Calculated properties

| crystal | space group | case | functional | remark | result |
|---|---|---|---|---|---|
| NH3* → NH2* + H* on Cp-precovered Rh(111) (1.9 Cp/nm²) | - | 1.57 nm² cell | harmonic transition-state theory on optB88-vdW//rev-vdW-DF2 | the same calculation in rev-vdW-DF2 missed its lab check on clean surfaces' barriers | 200 °C forward rate constant, log10(k/s⁻¹) 1.4; 300 °C forward rate constant, log10(k/s⁻¹) 3.4; 400 °C forward rate constant, log10(k/s⁻¹) 4.8; log10 of the site-normalized backward rate constant in s⁻¹ at unit coverages, 300 °C 4.4; log10(reaction probability per collision from the gas) at 300 °C, site blocking by the layer ignored -4.8 |
| LaSi2 | I41/amd | 0.2 at.% excess La | PBEsol + dilute-defect thermodynamics | the same calculation in r2SCAN missed its lab check on diffusion in compounds | effective activation energy for Si-vacancy-mediated diffusion in the basal plane at 300 °C (formation + migration) 0.31 eV; Q_eff ⊥ c (300 °C, La antisite-vacancy pair, formation + migration) 3.12 eV |
| free-standing (100) slab of monoclinic (P21/c) HfO2 with 3 cation layers | - | bare | r2SCAN+rVV10 | not checked against measurements; it may have no barrier to the lower form; only metastable | magnitude of the lateral cation–anion polar displacement at the film's mid-thickness 0.020 Å; out-of-plane polar displacement of cations relative to anions at the film centre (magnitude) 0.006 Å |
| W (110), bare | - | reaction BuSH → SBu* + H* (by S-H scission; BuSH = butanethiol), 1.13 nm² cell, gas at 10 Pa | transition-state theory on r2SCAN+rVV10 | this method missed its lab check on sticking probabilities; an upper limit; no saddle was found | log₁₀ of the net reaction rate per surface site (s⁻¹) at 150 °C, side reactions ignored 4.4; log₁₀ of the net reaction rate per surface site (s⁻¹) at 250 °C, side reactions ignored 4.4; log₁₀ of the net reaction rate per surface site (s⁻¹) at 350 °C, side reactions ignored 4.3; log₁₀ of the net reaction rate per surface site (s⁻¹) at 450 °C, side reactions ignored 4.3 |
| reaction CH2=CF(g) → C2HF(g) + H(g) | - | parent molecule: 1-fluorovinyl radical | PBE0-D3(BJ)//ωB97X-D3(BJ) | not checked against measurements | D_0 2.32 eV |
| the reaction CHNH* → HCN* + H* on Si-terminated Mo3Si(110) | - | - | harmonic transition-state theory on optB88-vdW//rev-vdW-DF2 | the same calculation in rev-vdW-DF2 missed its lab check on barriers | 200 °C forward rate constant, log10(k/s⁻¹) 0.3; 300 °C forward rate constant, log10(k/s⁻¹) 2.6; 400 °C forward rate constant, log10(k/s⁻¹) 4.3; log10 of the site-normalized backward rate constant in s⁻¹ at unit coverages, 300 °C 5.2 |
| a shorted capacitor of wurtzite Al0.67Sc0.33N (0001) between Pt(111) electrodes | - | 8 cation planes thick, ordered alloy with zigzag chains of the rarer cation, fcc Pt strained to fit the film, abrupt single-domain model, with 1/3 N removed and 1/3 O added for each outermost cation at its top interface, polarized toward the top interface | LDA on r2SCAN+rVV10 geometries | not checked against measurements | n-type Schottky barrier shift at the top interface with respect to the stoichiometric case -0.69 eV |
| C2/m β-Ga2O3 as a free-standing (001) film of 6 cation layers | - | indexed on a 12.2 × 3.0 × 5.8 Å cell, 2×1 cell, with 2 H2O taken up on each face per 37 Å² cell | r2SCAN on r2SCAN+rVV10 geometries | the same calculation in r2SCAN+rVV10 missed its lab check | γ_surf (mean of both faces, relative to the crystal and free H2O at 0 K) -0.20 J/m²; binding energy per adsorbed H2O relative to the pristine film (negative for favorable binding) -2.106 eV |
| free pair of neutral oxygen and iron atoms | - | lowest electronic state found, relative to the separate atoms | scalar-relativistic Hartree-Fock | not checked against measurements | interatomic potential energy U(r) at r = 0.4 Å 851.5 eV; interatomic potential energy U(r) at r = 0.45 Å 603.1 eV; interatomic potential energy U(r) at r = 0.5 Å 423.7 eV; interatomic potential energy U(r) at r = 0.6 Å 215.8 eV; interatomic potential energy U(r) at r = 0.7 Å 116.8 eV; interatomic potential energy U(r) at r = 0.8 Å 67.45 eV |
| cubic Rh2Y | Fd-3m, no. 227 | r2SCAN structure | PBEsol + Boltzmann transport with a constant relaxation time | the same calculation in r2SCAN missed its lab check on Hall coefficients for a constant mean free path | ordinary Hall coefficient for ωcτ ≪ 1 at 295 K (RH < 0 for electrons) 1.44 ×10⁻¹⁰ m³/C |
| RuAl | Pm-3m | Pd migration by the vacancy mechanism, on Ru's site, paired with a vacancy of Ru | RPBE on r2SCAN geometries | not checked against measurements; activation energies built on it missed their lab check | 3D migration barrier 2.19 eV; energy of the highest solute–vacancy exchange transition state above the lowest-energy solute–vacancy pair 1.79 eV |
| Ru (0001), bare | - | reaction [C4H7O2]* + HfCp(NMe2)3 → NMe2* + [C4H7O2]Hf(C5H5)(NMe2)2* (HfCp(NMe2)3 = (cyclopentadienyl)tris(dimethylamido)hafnium) at a full inhibitor layer of butanoic acid (bound by nPrCOOH → C4H7O2* + ½ H2; 6.3 per nm²), less one molecule per cell,, 1.57 nm² cell | rev-vdW-DF2//r2SCAN+rVV10 | not checked against measurements; a structure isn't fully relaxed; a surface atom is drawn up, over an unknown barrier; from a constrained structure, not a true saddle; its electronic state is in doubt | energy of the transition state with respect to the separated reactants 6.48 eV; energy barrier with respect to the adsorbed state 6.99 eV |
| sinoite (disilicon dinitride oxide) | - | Zn replacing Si, in its lowest form at each charge | DD-r2SCAN | the supercell may bias an open shell's anisotropy; not checked against measurements | strain derivative of the defect formation energy, dE_f/dε, for biaxial tension in the (001) plane, q = -1, EF at the VBM -181 meV/%; slope of defect formation energy vs. tensile strain, uniaxial stress along [100], charge -1, Fermi level at the valence band edge -109 meV/% |
| net ALD reaction TiI4(g) + 4 SiH2I2(g) → TiSi2(s) + 8 HI(g) + 2 SiI2(g) | - | - | RPBE//rev-vdW-DF2 | this method missed its lab check, putting depositions too far uphill | reaction energy without zero-point or thermal corrections 7.65 eV; reaction free energy at 200 °C with each gas at 1 bar 4.17 eV; reaction free energy at 300 °C with each gas at 1 bar 3.54 eV; reaction free energy at 400 °C with each gas at 1 bar 2.90 eV |
| hydroxylated α-Al2O3(0001), with 15.3 bridging OH per nm² | - | band of the O-H stretch of hydrogen-bonded OH bonded to two Al (mixed with the O-H stretch of weakly hydrogen-bonded OH bonded to two Al; the highest in wavenumber of 3 such; one mode per cell) at the reacting site after the step O-H* + SiMe3Cl → O-SiMe3* + HCl, 1.4 nm² cell | rev-vdW-DF2 | the product may have lower forms | average length of the stretching bonds 0.968 Å |
| homogeneous gas reaction MoOCl3 + H2O → Mo(OH)2Cl3 (addition route) | - | - | r2SCAN-D4//ωB97X-D3(BJ) | not checked against measurements | molar reaction enthalpy ΔrH at T = 298 K -11.7 kJ/mol |
| Br-substituted β-Ga2O3 (C2/m, Br on O sites, Br/(Br+O) = 5.56 at.%, 3.2×10²¹ cm⁻³) | - | periodic array of neutral dopants, site beside 3 Ga (1 of them tetrahedral), at the undoped r2SCAN lattice, no spin-orbit coupling | HSE06 on r2SCAN geometries | not checked against measurements; forms that distort the whole host were lower | ratio of free-electron concentration to dopant concentration 1 |
| (01-12) surface of InF3 | - | reaction InH3* → In vacancy + InH3(g) at a top In atom (originally bonded to 6 F), 1.17 nm² cell | ωB97M-V//r2SCAN+rVV10 | not checked against measurements; a state may be metastable | energy to desorb the etch product 2.67 eV |
| ligand redistribution Al(CH3)2Cl(g) + BH3(g) → AlH(CH3)2(g) + BH2Cl(g) | - | - | collision-limit rate theory on PW6B95-D3(BJ)//ωB97X-D3(BJ) | not checked against measurements; no saddle was found, and the real rate may be far lower | log10 k∞ at 100 °C (upper limit, k∞ in cm³ molecule⁻¹ s⁻¹) -18.5; log10 k∞ at 200 °C (upper limit, k∞ in cm³ molecule⁻¹ s⁻¹) -16.4; log10 k∞ at 300 °C (upper limit, k∞ in cm³ molecule⁻¹ s⁻¹) -15.0; log10 k∞ at 400 °C (upper limit, k∞ in cm³ molecule⁻¹ s⁻¹) -14.0 |
| Langmuir–Hinshelwood reaction between Mo(NH)Cl4* and H* giving Mo(NH)Cl3* and HCl* on Mo/N-terminated beta-Mo2N(001) | - | - | harmonic transition-state theory on r2SCAN+rVV10//rev-vdW-DF2 | the same calculation in rev-vdW-DF2 missed its lab check on barriers; close to its periodic image, so may depend on the cell's size; only an estimate, as no saddle converged | log10 of the forward rate constant in s⁻¹ at 200 °C, per site at unit coverages -19.4; log10 of the forward rate constant in s⁻¹ at 300 °C, per site at unit coverages -13.3; log10 of the forward rate constant in s⁻¹ at 400 °C, per site at unit coverages -9.0 |
| subsurface interstitial O under the Al-terminated γ-TiAl(110) surface | - | indices of the four-atom cell, the most weakly bound atom of an adsorbed layer of 4.4 O atoms/nm² (3 per cell), with the others left on the surface, most stable site up to 2.15 Å deep | rev-vdW-DF2 | - | Δz of O from the topmost clean-surface atoms (positive outward) -2.68 Å; O–Al nearest-neighbour distance 1.83 Å; O–Ti nearest-neighbour distance 2.03 Å; d(O–O) to the nearest other atom of the adlayer 4.03 Å; QTAIM charge of O -1.57 e |
| aqueous conversion of [Cu(C6H4O2)(H2O)2] (distorted tetrahedral, doublet, ligand bound by 2 phenolic O) to [Cu(C6H4O2)(H2O)] (T-shaped, doublet, ligand bound by 2 phenolic O) | - | balanced by liquid water; ligand, in any protonation state: catecholate | ωB97M-V/SMD//B3LYP-D4 with no outer waters | not checked against measurements; a ligand is largely a radical, so the oxidation state is only formal | change in standard Gibbs free energy at 25 °C -10.7 kJ/mol |
| isolated Mo adatom on Cu(100) whose top layer contains Pd at a fraction of 1/4 | - | - | r2SCAN+rVV10 | the added element's arrangement is assumed | closest Cu separation at the energetically most favourable adsorption site 2.59 Å; Δz from the clean surface's topmost atom, at the most stable binding site 1.81 Å; QTAIM (Bader) charge at the minimum-energy site 0.45 e; magnitude of the adatom's Hirshfeld magnetic moment (spin only) at the lowest-energy site 3.97 μB |
| gold interstitial in amorphous Ti37Al27C36 | - | relaxed from the largest voids, mean over sites | DFT (r2SCAN) | not checked against measurements; a learned potential made the glass | insertion energy relative to bulk Au -0.42 eV |
| pristine (100) surface of TiN | - | reaction BuNH2 → C4H10N* + H* (by C-H scission, with the H going to the surface's N; BuNH2 = butylamine), 1.16 nm² cell, gas at 10 Pa | transition-state theory on optB88-vdW//r2SCAN+rVV10 | r2SCAN+rVV10 missed its lab check on sticking probabilities; the product can fall back, so it assumes a further step that takes 1 s; with estimated vibrations | log₁₀ of the net reaction rate per surface site (s⁻¹) at 150 °C, side reactions ignored -15.0; log₁₀ of the net reaction rate per surface site (s⁻¹) at 250 °C, side reactions ignored -13.8; log₁₀ of the net reaction rate per surface site (s⁻¹) at 350 °C, side reactions ignored -13.8; log₁₀ of the net reaction rate per surface site (s⁻¹) at 450 °C, side reactions ignored -13.8 |
| amorphous InGaZnO4 | - | O atom (bonded to 1 Ga and 2 Zn at 1.83 to 1.93 Å), defect-free, quenched sample 6 | r2SCAN with semicore states | such values missed their lab check; a learned potential made the glass | ¹⁷O QCC (C_Q) 2.75 MHz |
| gas-phase reaction Ru(iPrCp)2 → Ru(iPrCp) + iPrCp | - | - | a collision-limit estimate on ωB97M-V//PBE0-D3(BJ) | not checked against measurements; unsure, as CCSD(T) disagrees | common logarithm of an upper bound on the high-pressure-limit rate constant in s⁻¹ at 200 °C -41.4; common logarithm of an upper bound on the high-pressure-limit rate constant in s⁻¹ at 300 °C -30.2; common logarithm of an upper bound on the high-pressure-limit rate constant in s⁻¹ at 400 °C -22.3 |
| the reaction SiH4* + Cl* → SiH3* + HCl* on Si-terminated MnP-type RhSi(011) (axes b < a < c) | - | - | RPBE//rev-vdW-DF2 | - | transition-state energy relative to the separately adsorbed reactants 1.44 eV |
| 2H-tungsten disulfide | P6_3/mmc, no. 194 | C–vacancy defect pair (C_{S}–Vac_{W}), 2H polytype, at the measured lattice, charge 0, atom: S with 1 C at 1.80 Å and 2 W at 2.44 to 2.49 Å, 1.6 Å from the defect | DFT (r2SCAN) | - | ground-state partial charge on sulfur from Bader analysis -0.19 e; change in S Bader charge relative to the perfect crystal 0.50 e |
| aqueous cleavage of the Si-O bond of Si(OH)2-O in the ring Si(OH)2O(Si(OH)2O)2 (a cluster model of strained SiO2) by acid hydrolysis with H3O⁺ | - | 3 further explicit waters, etchant at 1 mol/L, an alternative to the lowest path found, associative path | r2SCAN-D4/SMD//B3LYP-D4 | this method missed its lab check; probably too high, as the hydronium must stay beside the bond | ΔG‡ at 25 °C (maximum rise in G from the reactants or any prior minimum) 85.2 kJ/mol |
| reaction CoCl2(NH3)⁺(g) → CoCl2(g) + NH3⁺(g) | - | - | ωB97M-V//ωB97X-D3(BJ) | not checked against measurements | dissociation energy (T = 0 K) 1.83 eV |
| P-doped silica glass (PSG, atomic P/Si = 1/8, Si32P4O74 supercell) | - | one H2O molecule, at one cell's bottleneck, in a ring of 8 Si, 1 P and 9 O atoms, centred 2.15 Å from the nearest atom of the undisturbed glass, closest contact H to O 1.78 Å | r2SCAN+rVV10 | the glass is a bond-switching model | site-to-site jump distance across the barrier 5.2 Å; largest net atomic displacement in the glass network on barrier crossing 0.2 Å; energy barrier for that single jump from its higher-energy side at coarser settings 0.52 eV; ΔE‡ for that one hop from the deeper to the shallower site (coarser settings) 0.69 eV |